{"formula": "a-HfO₂ (6.7 OH/nm²)", "case": "reaction Hf(NO3)4 → Hf(NO3)3* + NO3* at a full inhibitor layer of (dimethylamino)trimethylsilane (bound by SiMe3(NMe2) + H* → SiC3H9* + C2H7N; 2.5 per nm²), surface cell area 1.19 nm², p = 10 Pa", "xc": "transition-state theory on rev-vdW-DF2//r²SCAN+rVV10", "remark": "not checked against measurements; from a constrained structure, not a true saddle; one patch of a glass that a learned potential made; the product can fall back, so it assumes a further step that takes 1 s; the top may be a constrained point on the way into the layer; the top of the way in, as none of the reaction's own was located; with estimated vibrations", "log10 of net reaction events per site per second at 150 °C, disregarding competing reactions": -12.4, "log10 of net reaction events per site per second at 250 °C, disregarding competing reactions": -13.1, "log10 of net reaction events per site per second at 350 °C, disregarding competing reactions": -13.5}
{"formula": "clean (100) surface of TiN", "case": "reaction [C4H9S]* + ZnEt2 → Et* + [C4H9S]ZnEt (ZnEt2 = diethylzinc) at a full inhibitor layer of butanethiol (bound by BuSH → C4H9S* + ½ H2; 5.6 per nm²), surface cell area 1.78 nm²", "xc": "optB88-vdW//r²SCAN+rVV10", "remark": "not checked against measurements; in the adsorbed product the ligand only bridges to the surface; the reference layer relaxed to a lower form", "final-state energy with products adsorbed, relative to reactants at infinite separation [eV]": 1.26}